DFT results

Crystal & System & Method & Remark & Result \\
\hline
RuCp2 adsorbed on Si(111), with one Cl on each top Si atom & molecularly adsorbed at 0.87 per nm² & HSE06-D3//r2SCAN+rVV10 & not checked against measurements; the gap nearly closes, so it's sensitive to the cell and method & adsorption energy (negative if bound) -0.50 eV \\
atomic F adsorbed on fluorinated anatase TiO2(001), with 4.7 terminal F per nm² & surface concentration 0.78E14 cm-2 & rev-vdW-DF2//r2SCAN+rVV10 & not checked against measurements; distant slab atoms move, so it may depend on the cell's size; the real surface's reconstruction is left out & adsorption energy (negative if bound) -2.11 eV; adsorption energy (against half a free F2 molecule) -0.93 eV \\
H$_2$O on unpassivated hexagonal La$_2$O$_3$(0001) & molecularly adsorbed at 0.83 per nm² & RPA@PBEsol//r2SCAN+rVV10 & not checked against measurements & adsorption energy (negative if bound) -0.57 eV \\
(benzene)(1,3-cyclohexadiene)ruthenium adsorbed on β-Si3N4(0001) with 6.0 F and 6.0 NH per nm² & molecularly adsorbed at 0.67 per nm² & RPBE-D3//r2SCAN+rVV10 & not checked against measurements & adsorption energy (negative if bound) -0.61 eV \\
AsH$_3$ on am-SiO$_2$ with a surface OH concentration of 4.1×10¹⁴ cm⁻² & molecularly adsorbed at 0.69 per nm² & r2SCAN+rVV10 & this method missed its lab check; one small patch, and a learned potential made the glass; the surface is metastable, as it has a lower form & adsorption energy (negative if bound) -0.42 eV \\
CF$_2$ adsorbed on the clean β-Mo$_2$N(001) surface & molecularly adsorbed at 0.69 per nm² & rev-vdW-DF2 & the same calculation in r2SCAN+rVV10 missed its lab check; the surface is metastable, as it has a lower form; at best metastable, as a reacted form is lower in r2SCAN+rVV10; a bond of the surface opens & adsorption energy (negative if bound) -2.52 eV \\
N2H4 adsorbed on Mo(110) precovered with 10.7 F per nm² & 1.12 nm² cell & RPBE//rev-vdW-DF2 & the same calculation in rev-vdW-DF2 missed its lab check on clean surfaces; the layer has a lower arrangement that the search missed & adsorption energy (negative if bound) -1.35 eV; change in adsorption energy from the clean surface (positive if weaker) -0.44 eV \\
HCOOH on clean α-Al$_2$O$_3$(0001) & molecularly adsorbed at 0.73 per nm² & ωB97M-V//r2SCAN+rVV10 & at best metastable, as a reacted form is lower in r2SCAN+rVV10 & adsorption energy (negative if bound) -1.53 eV \\
SF$_6$ on 4H-polytype SiC(0001) whose top Si atoms each carry one OH & molecularly adsorbed at 1.02 per nm² & rev-vdW-DF2//r2SCAN+rVV10 & not checked against measurements; an idealized termination & adsorption energy (negative if bound) -0.17 eV \\
TaCl5 adsorbed on bare bixbyite Y2O3(111) & coverage 0.52 per nm², intact & RPBE-D3//r2SCAN+rVV10 & not checked against measurements & adsorption energy (negative if bound) -3.52 eV \\
CH$_3$CHO adsorbed on the Ru (0001) facet & - & RPBE//rev-vdW-DF2 & the same calculation in rev-vdW-DF2 missed its lab check & adsorption energy (negative if bound) -0.20 eV; formation energy (against CH4(g), H2O(g) and H2(g)) 2.51 eV \\
C$_2$H$_6$ on an initially clean (100) surface of TiN & molecularly adsorbed at 0.86 per nm² & r2SCAN+rVV10 & this method missed its lab check & adsorption energy (negative if bound) -0.33 eV \\
GaMe3 adsorbed on bare monoclinic HfO2(001) & molecularly adsorbed at 0.95 per nm² & ωB97M-V//r2SCAN+rVV10 & not checked against measurements; the surface is metastable, as it has a lower form & adsorption energy (negative if bound) -1.64 eV \\
tricarbonyl(2,3-dimethylbutadiene)ruthenium adsorbed on hydroxylated monoclinic ZrO2(-111), with 4.5 bridging OH per nm² & molecularly adsorbed at 0.75 per nm² & ωB97M-V//r2SCAN+rVV10 & not checked against measurements & adsorption energy (negative if bound) -1.02 eV \\
H$_2$ adsorbed on the Si-terminated (112) surface of tetragonal MoSi$_2$ precovered with Si at 12.1 nm⁻² & lateral cell area: 1.24 nm² & r2SCAN+rVV10//rev-vdW-DF2 & the same calculation in rev-vdW-DF2 missed its lab check on clean surfaces & adsorption energy (negative if bound) -0.06 eV; change in adsorption energy from the clean surface (positive if weaker) 0.00 eV \\
SiH$_3$(NiPr$_2$) on clean Si$_{0.5}$Ge$_{0.5}$(100)-p(2×2) with buckled dimers & molecularly adsorbed at 0.82 per nm² & r2SCAN+rVV10 & this method missed its lab check; one random arrangement of the alloy & adsorption energy (negative if bound) -1.13 eV \\